DFT results

Crystal  Space group  System  Method  Remark  Result
ruthenium (0001) bearing a complete H adlayer in the fcc positions  -  C atom (in C11H24HfN3, which has no bond to the surface; bonded to 3 H and N; 7.1 Å above the adsorbate-free surface's top heavy atom; one of 5 alike) of reacted HfCp(NMe2)3 (turned into C11H24HfN3 (with H from the slab, with no bond to the surface)), coverage 0.99 per nm²  r²SCAN+rVV10  other products may be lower  length of the shortest carbon–hydrogen bond 1.09 Å; maximum C–H bond length 1.10 Å; bond length d(C-N) 1.45 Å
low-density non-crystalline InGaZnO$_4$ (mass density 4.75 g/cm³)  -  O atom (bonded to 2 Ga and 1 Zn; 2.73 Å from the defect) at an O vacancy holding one H (charge -1; as H on metal; the missing O was bonded to 1 In, 2 Ga and 1 Zn; nearest metals Ga at 1.9 Å, Ga at 2.2 Å, In at 2.3 Å, Ga at 2.9 Å and Zn at 3.0 Å)  r2SCAN  such values missed their lab check; a learned potential made the glass; metals trap two of the electrons, and in HSE06 such forms are almost never as stable as charge +1  ¹⁷O NMR quadrupolar coupling parameter C_Q 5.49 MHz; EFG tensor asymmetry 0.46
a-SiO$_2$ with free OH groups (restructured, HCl uptake of 2.8 molecules nm⁻²)  -  1.45 nm² cell  HSE06//r²SCAN+rVV10  a rebuilt layer, which a real surface needn't reach; one patch of a glass that a learned potential made  vacuum-level shift ΔE$_{vac}$ from the unmodified surface, with the slab-interior potential as reference 0.44 eV
amorphous In-Ga-Zn oxide (In:Ga:Zn = 2:2:1)  -  O atom (bonded to 1 In, 1 Ga and 1 Zn; 3.44 Å from the defect) at interstitial H (charge -1; as H on metal; nearest metals In at 1.8 Å, Ga at 1.9 Å, Zn at 3.3 Å, In at 3.4 Å and In at 3.4 Å)  LAK on r²SCAN geometries  such values missed their lab check; a learned potential made the glass; usually not the lowest form at this charge; includes a lasting rearrangement of the glass  ¹⁷O NMR quadrupolar coupling parameter C_Q 4.94 MHz
freestanding (100)-oriented Hf$_{0.5}$Zr$_{0.5}$O$_2$ thin film 6 cation layers thick, cut from the ferroelectric orthorhombic Pca2_1 phase  -  polar axis c, Hf and Zr in alternate planes, 1×2 cell, bare, doped with 1 Sr for Hf and 1 O vacancy per 51 Å² cell, dopants in the middle layers  LDA on r²SCAN+rVV10 geometries  not checked against measurements; its sign can depend on which middle layer the dopants took  dopant-induced change in the vacuum energy difference across the slab (surface with higher E$_{vac}$ before doping minus the opposite surface) -0.55 eV
O vacancy in amorphous In–Ga–Zn–O with a cation ratio In:Ga:Zn of 3:1:2  -  mean over 4 sites with 2 In + 1 Ga around the O site  HSE06  a learned potential made the glass; not checked against measurements; the RPA puts such levels lower in energy; leaves out sites that trap nothing; some of its traps are shallow in r2SCAN, and may ionise in a larger cell  transition level (0/2+) below E$_c$ -0.28 eV; E$_{CBM}$ − ε(+2/0), with any energy-lowering hop made in each charge state -0.42 eV; thermodynamic +2/0 transition level measured down from the CBM, both charges on a single site -0.17 eV
clean (111) surface of copper  -  diethyl disulfide adsorbed, 0.88 nm² cell  transition-state theory on r²SCAN+rVV10  crowded by its periodic images  Arrhenius activation energy of molecular desorption at 250 °C 1.35 eV; log10(ν$_{des}$ / s⁻¹) for desorption of the intact molecule at 250 °C 17.1; log10 of the first-order rate constant for molecular desorption in s⁻¹ at 150 °C 1.0; log10 of the first-order rate constant for molecular desorption in s⁻¹ at 250 °C 4.1; log10 of the first-order rate constant for molecular desorption in s⁻¹ at 350 °C 6.2; log10 of the first-order rate constant for molecular desorption in s⁻¹ at 450 °C 7.6
C replacing Si at the coincidence-lattice interface between Ti(0001) and Si-terminated CoSi$_2$(111)  -  substituting for Si 0.9 Å from the interface plane, one solute atom per 0.86 nm², matched at 7:12 surface cells, rotated by 10.9°, Ti strained by -2.2% and -2.2%  r2SCAN  not checked against measurements; an idealized interface, with no sites tried inside the Ti; the partner has distorted; the host has moments that may be an artifact; the interface was relaxed in a higher electronic state  segregation energy relative to a substitutional site in bulk CoSi$_2$ (negative = favorable segregation) -2.03 eV
corundum-type gallium sesquioxide  -  F substitutional on O (F$_\text{O}$), charge +1, no free-carrier scattering, 1e20 defects/cm³  PBEsol (partly with r²SCAN force constants) + T-matrix and Boltzmann transport  the same calculation in r2SCAN missed its lab check on dopants that give free carriers; the defect's scattering is probably a little low  mode-averaged phonon-defect scattering rate at 1.5 THz with only the interatomic force constants (IFCs) perturbed 0.35 ns⁻¹; mode-averaged phonon-defect scattering rate at 2 THz with only the interatomic force constants (IFCs) perturbed 1.2 ns⁻¹; mode-averaged phonon-defect scattering rate at 3 THz with only the interatomic force constants (IFCs) perturbed 7.1 ns⁻¹; mode-averaged phonon-defect scattering rate at 4 THz with only the interatomic force constants (IFCs) perturbed 22 ns⁻¹; mode-averaged phonon-defect scattering rate at 6 THz with only the interatomic force constants (IFCs) perturbed 25 ns⁻¹; mode-averaged phonon-defect scattering rate at 8 THz with only the interatomic force constants (IFCs) perturbed 54 ns⁻¹
amorphous 1:3:6 indium-gallium-zinc oxide  -  O atom (bonded to 1 In, 1 Ga and 2 Zn at 1.85 to 2.20 Å), defect-free, quenched sample 2  r²SCAN with semicore states  such values missed their lab check; a learned potential made the glass  ¹⁷O NMR quadrupolar coupling parameter C_Q -3.15 MHz
AlIr  Pm$\bar{3}$m, cubic  unsupported (110) film with a thickness of 0.64 nm, made, 3 atomic layers, 300 K, current along [1-10]  PBEsol + non-self-consistent spin-orbit coupling on rescaled r²SCAN geometries  not checked against measurements  ballistic conductance per unit width for a Fermi level shift of -0.2 eV 5.41 G₀/nm; ballistic conductance per unit width for a Fermi level shift of -0.1 eV 5.28 G₀/nm; ballistic conductance per unit width for a Fermi level shift of +0.1 eV 5.11 G₀/nm; ballistic conductance per unit width for a Fermi level shift of +0.2 eV 5.33 G₀/nm
Si(100)-(2×1):Br with one Br per dimer Si atom  -  one impact of a neutral 15 eV Ar atom, incident along the normal, aimed at a point 0.1 Å from the middle of the widest gap between the top atoms, on a line that passes 1.90 Å from Si 1.2 Å below the top and 0.15 Å from Si 2.5 Å below the top, slab at 0 K, depths below the host's highest atom, negative above it  r²SCAN molecular dynamics  the total energy wasn't well conserved; one trajectory, not a mean  slab kinetic energy at 1.3 fs 0.00 eV; slab kinetic energy at 8.9 fs 0.00 eV; slab kinetic energy at 16.6 fs 0.00 eV; slab kinetic energy at 24.4 fs 0.02 eV; slab kinetic energy at 32.5 fs 0.09 eV; slab kinetic energy at 40.8 fs 0.29 eV
Zn$_2$Nb Laves phase  -  r2SCAN structure  r²SCAN + spin-orbit coupling + Boltzmann transport with a constant mean free path  not checked against measurements  orbital magnetoresistance with the field perpendicular to the current (three-axis average, field × mean free path = 100 T nm) 2.9 %; orbital magnetoresistance with the field perpendicular to the current (three-axis average, field × mean free path = 1000 T nm) 71 %; longitudinal orbital MR (three-axis average, field × mean free path = 100 T nm) 0.54 %; longitudinal orbital MR (three-axis average, field × mean free path = 1000 T nm) 8.5 %
aluminium  Fm$\bar{3}$m, cubic  Al vacancy (V$_\text{Al}$), in a larger cell of 256 sites  RPBE  the same calculation in r2SCAN missed its lab check on diffusion in compounds, but not in pure metals  migration energy 0.60 eV
a shorted capacitor of wurtzite Al0.67Sc0.33N (0001) between Pt(111) electrodes  -  8 cation planes thick, ordered alloy with zigzag chains of the rarer cation, fcc Pt strained to fit the film, abrupt single-domain model, with 1/3 N removed for each outermost cation at its top interface, at the bottom electrode  PBEsol on r²SCAN+rVV10 geometries  the same calculation in r2SCAN+rVV10 missed its lab check; a band edge may be pinned at the Fermi level; includes any change in the interface's bonding  electron barrier change ΔΦ$_n$ upon polarization switching (away from the electrode minus toward it) -0.55 eV
Cu atom inserted into amorphous Ni$_{50}$Ta$_{50}$  -  relaxed from the largest voids, mean over sites  PBEsol on r²SCAN geometries  the same calculation in r2SCAN missed its lab check; a learned potential made the glass; other atoms move most in some hops; single hops understate the barrier to diffusion  activation energy of the lowest-barrier elementary jump 1.58 eV
clean (110) surface of tungsten  -  reaction Hf(NEtMe)4 → C12H31HfN4* + H* (by C-H scission; Hf(NEtMe)4 = tetrakis(ethylmethylamido)hafnium) at a full inhibitor layer of butylphosphonic acid (bound by BuPO3H2 → PC4H10O3* + ½ H2; 5.4 per nm²), 1.48 nm² cell, gas at 10 Pa  transition-state theory on optB88-vdW//r²SCAN+rVV10  not checked against measurements; from a constrained structure, not a true saddle; with estimated vibrations  lg(k/s⁻¹) for the reaction starting from the adsorbed state, 250 °C -67.9
gas-phase DI channel e⁻ + SbClBr$_2$ → 2e⁻ + SbClBr⁺ + Br  -  -  ωB97M-V//ωB97X-D3(BJ)  not checked against measurements  0 K thermochemical limit for the reaction 10.90 eV
pristine AlN(10$\bar{1}$0)  -  surface N atom (bonded to H and 3 Al; 0.1 Å above the adsorbate-free surface's top heavy atom) beside reacted acetylacetone (enol) (split into C5H7O2 (on Al and N) and H (on N)), coverage 1.08 per nm²  r²SCAN on r²SCAN+rVV10 geometries  other products may be lower  Q$_{Bader}$ of N (ground state) -2.04 e; atoms-in-molecules (AIM) charge on N with the core vacancy present and its charge counted -1.60 e
gaseous NiHF  -  name: fluorohydridonickel  PBE0-D3(BJ)//ωB97X-D3(BJ)  not checked against measurements  AIE (cation rearranges) 8.08 eV; EA (vertical) 1.80 eV; adiabatic EA 1.94 eV; anion vertical detachment energy 2.04 eV
w-AlN:Gd with Gd at 41.7% of cation sites  -  stress-free, one quasi-random Al28Gd20N48 cell  HSE06  -  piezoelectrically stiffened longitudinal sound velocity along the c axis 6.28 km/s
pair of neutral B and Ar atoms in vacuum  -  lowest electronic state found, relative to the separate atoms  scalar-relativistic ωB97M-V  not checked against measurements  energy relative to the separated atoms at R = 0.3 Å 965.7 eV; energy relative to the separated atoms at R = 0.35 Å 672.5 eV; energy relative to the separated atoms at R = 0.4 Å 483.2 eV; energy relative to the separated atoms at R = 0.45 Å 358.5 eV; energy relative to the separated atoms at R = 0.5 Å 274.6 eV; energy relative to the separated atoms at R = 0.6 Å 173.7 eV
dissociation of adsorbed CH$_3$N into CH$_3$* and N* on Si-terminated Mo$_3$Si(110)  -  -  r²SCAN+rVV10//rev-vdW-DF2  the same calculation in rev-vdW-DF2 missed its lab check  forward activation barrier from the adsorbed reactant 1.91 eV
BN  F-43m  interstitial Ni, charge +2, 2 unpaired electrons, no free-carrier scattering  HSE06 (partly with r²SCAN force constants) + T-matrix and Boltzmann transport  the same calculation in r2SCAN missed its lab check on dopants that give free carriers; the defect's scattering is probably a little low; leaves out scattering by the defect's spin or reorientation  defect concentration n$_d$ that lowers κ$_L$ by 10% at 300 K 1.8e+18 cm⁻³; defect concentration n$_d$ that lowers κ$_L$ by 50% at 300 K 3e+19 cm⁻³